| Compound | Symmetry | System | Functional | Remark | Result | experiment |
|---|---|---|---|---|---|---|
| L-antimony(III) oxyfluoride | Pnma | neutral vacant Sb site (Va_Sb), periodic cell with 24 atoms | PBE+D3(BJ) | - | average outward relaxation of the first-neighbor shell around the defect 0.273 Å; maximum host-atom displacement Δr_max 1.027 Å | - |
| TaAgK2S4 | Fddd | (010) face, d_slab = 13.5 Å | DFT (LDA) | - | computed electronic band gap 1.86 eV | - |
| Sn2Ge2SSe3 | Pm | two-dimensional crystal, layer count 1 | DFT-PBE | - | hole effective mass (harmonic mean over directions) 0.241 mₑ | - |
| Zr2S3Se | P3m1 | - | PBE+D3(BJ) | - | computed maximum bandgap in the neighbourhood of the Fermi energy 0.376 eV; computed energy of the lowest unoccupied state relative to the highest occupied state 0.376 eV | - |
| InNaK2P2 | C2/c | Sn substituting for In (Sn_In), 1 of 4 replaced | PBE+D3(BJ) | doubtful: it includes the strain energy of another functional's geometry | energy of substitution 0.73 eV | - |
| Ti2SeS | Imm2 | (100) face, d_slab = 8.2 Å | rVV10 | - | workfunction 3.96 eV | - |
| Zn4Mg4TeSe7 | Pm | - | DFT-PBE | - | formation energy -0.91 eV per atom | - |
| Ta | Im-3m | (110) surface, 18.6 Å film | DFT-r2SCAN | - | electronic density of states near the Fermi level (within about 0.2 eV) 1.228 states/eV per atom | - |
| MnFePtNi5 | P4/mmm | Li substituting for Ni (next to 4 Mn and 8 Ni), 10% Li | DFT-PBEsol | - | length of lattice vector a 3.608 Å; lattice parameter c 7.052 Å; average of the 12 shortest interatomic distances from the doping site 2.525 Å; per-atom volume change ΔV/V_0 0.436 % | - |
| cristobalite silicon dioxide | P4_12_12 | (100) face, d_slab = 10.1 Å | DFT-PBE | - | ionisation energy 6.74 eV | SiO2 (amorphous): ionisation energy = 9.4 eV |
| TlLuAsCl | R3m | - | PBE+D3(BJ) | - | lowest Γ-point phonon frequency excluding acoustic modes (imaginary reported as negative) 52.94 cm-1 | - |
| K3AuSi3Ge | Pmn21 | - | DFT-r2SCAN | - | formation energy -0.23 eV per atom | - |
| NiPt5Si3 | Amm2 | (010) face, d_slab = 22.5 Å | DFT-PBE | - | electronic density of states near the Fermi level (within about 0.2 eV) 0.238 states/eV per atom | - |
| NbScS2Se2 | Pm | - | rev-vdW-DF2 | - | computed electronic band gap 0.00 eV | - |
| Hf2Zr3N5 | C2/m | neutral Zr vacancy (site 1 of 2), 30-atom cell | DFT (LDA) | - | electronic density of states near the Fermi level (within about 0.4 eV) 0.257 states/eV per atom | - |
| 4H-silicon carbide | P6_3mc | (10-10) face, d_slab = 10.7 Å, hydrogen termination | DFT (LDA) | - | nucleus-to-nucleus film thickness excluding hydrogen atoms 9.703 Å; shortest distance between non-H atoms 1.865 Å | - |
| Ga2In3P5 | I-4m2 | - | DFT-PBE | - | formation energy -0.29 eV per atom | - |
| BiSbSeTe2 | Cm | - | DFT-PBE | - | electron band mass 0.11 mₑ | - |
| GaNO4 | I-4 | Ge substituting for Ga, 1 in 4 | DFT-PBEsol | - | length of lattice vector a 4.659 Å; lattice parameter c 6.162 Å; average of the 4 shortest interatomic distances from the doping site 1.800 Å; per-atom volume change ΔV/V_0 0.253 % | - |
| Si2CGe | R3m | - | PBE+D3 | - | electronic density of states near the Fermi level (within about 0.4 eV) 0.177 states/eV per atom | - |
| PtGe2 | Pnnm | (010) surface, 15.7 Å film | rSCAN | - | workfunction 4.71 eV | - |
| Pt2STe | P21/m | - | PET-OMAD-S (machine-learned potential) | - | modulus of rigidity (Hill average) 27.59 GPa; E_VRH 73.61 GPa | - |
| ZnMgHF3 | Cmcm | - | DFT-PBEsol | - | cell volume per atom 10.8 Å3/atom | - |
| CrMoC2 | P6_3/mmc | vanadium substituting for Mo, 1 of 8 replaced | DFT-PBE | - | electronic density of states near the Fermi level (within about 0.4 eV) 0.405 states/eV per atom | - |
| Al2ZnSe2Te2 | C2 | Si substituting for Al (Si_Al) (site 1 of 2), doped with 10% silicon | PBE+D3(BJ) | doubtful: the moment doesn't fit the electron count, so bands are partly filled on this k-mesh | cell spin magnetic moment 0.778 μB; maximum site-projected spin moment 0.125 μB | - |
| Sc2SeTe2 | - | two-dimensional crystal | HSE03 | - | computed maximum bandgap in the neighbourhood of the Fermi energy 1.217 eV; computed energy of the lowest unoccupied state relative to the highest occupied state 1.217 eV | - |
| WVTiN3 | Amm2 | - | PET-MAD-S 1.6 (machine-learned potential) | - | B_0 306 GPa | - |
| HgCd3Te3S | Cm | - | DFT-PBEsol | - | formation energy referenced to the Cm phases of Cd3HgTe4 and Cd3HgS4 28.98 meV atom⁻¹ | - |
| HgP4 | P21/c | (010) surface, 13.0 Å film | DFT-PBEsol | - | conduction band minimum below the vacuum level 4.44 eV | - |
| CdSnAs2 | R-3m | In substituting for Sn, 1 in 7 | optB88-vdW | - | electronic density of states near the Fermi level (within about 0.4 eV) 0.516 states/eV per atom | - |
| Fe4Sr2P3Br3 | Amm2 | - | DFT (LDA) | - | magnetic moment per atom 0.76 Bohr magnetons per atom | - |
| W3Ti | Cmmm | (010) face, d_slab = 9.0 Å | DFT-PBE | - | workfunction 4.78 eV | - |